{"formula": "GdBi23Se30S6", "sg": "Cm, no. 8", "xc": "r2SCAN+rVV10", "volume [Å3/atom]": 29.6}
{"formula": "WRe2Pt2C2", "sg": "P63/mmc", "xc": "r2SCAN meta-GGA", "volume [Å3/atom]": 12.3}